First-principles data

crystal & system & method & remark & result \\
\hline
CoCp(CO)2 adsorbed on Co/Si-terminated CoSi(100) precovered with 1.9 (Cp) per nm² & 1.56 nm² cell & rev-vdW-DF2 & an adsorbed state may be short-lived & sum of net atomic Bader charges over the adsorbate -0.81 e; work function shift upon adsorption -0.13 eV; highest-frequency harmonic mode of the adsorbate 3170 cm^-1 \\
cyclo[CH$_2$CH$_2$CH$_2$CH$_2$CH$_2$CH$_2$] on the Si-terminated C49-TiSi$_2$ (021) facet (axis convention a < c < b) & - & detailed balance with unit sticking on optB88-vdW//rev-vdW-DF2 & the same calculation in rev-vdW-DF2 missed its lab check on binding energies & common logarithm of the desorption rate coefficient k$_{des}$ in s⁻¹ at 200 °C 10.2; common logarithm of the desorption rate coefficient k$_{des}$ in s⁻¹ at 300 °C 11.0; common logarithm of the desorption rate coefficient k$_{des}$ in s⁻¹ at 400 °C 11.5 \\